First-principles data

Fe3Ni2 in C2/m by PET-OMat-S (machine-learned potential) → cell volume per atom 11.4 Å3/atom
tetragonal GaAl$_2$P$_2$As in I$\bar{4}$m2, +3% [110] uniaxial strain by PBEsol → cell volume per atom 21.4 Å3/atom
rhombohedral CdGaSbSe in R3m by PBEsol (remark: doubtful: it relaxed to a cell whose proportions differ from the given one's by over 8%) → cell volume per atom 28.3 Å3/atom
tetragonal HfPt$_2$B$_2$ in I4/mmm by BEEF-vdW → density of states within about 0.2 eV of the Fermi energy 0.351 states/eV per atom
Co4N in Pm-3m, -1.5% biaxial strain in the (111) plane by PBEsol → lowest zone-center optical phonon frequency (negative if imaginary) 104.8 1/cm
rhombohedral Mg$_4$HgS$_2$Se$_3$ in R3m by PET-MAD-S 1.6+D3(BJ) (machine-learned potential) → cell volume per atom 25.1 Å3/atom
10H-SiC in P3m1 by HSE06 → calculated electronic band gap 2.93 eV; vs measured: SiC (α (wurtzite), P63mc): band gap = 3.3 eV (indirect)
orthorhombic Zn$_3$HgS$_3$Se in Amm2 by MACE-MPA-0 (machine-learned potential) → G$_{Hill}$ 25.15 GPa, modulus of elasticity (Hill average) 66.41 GPa, max. Γ phonon freq. (computed cell) 301.5 1/cm, isotropic Poisson ratio (VRH) 0.320, polycrystalline longitudinal sound velocity 4.266 km/s, shear sound speed (polycrystalline) 2.195 km/s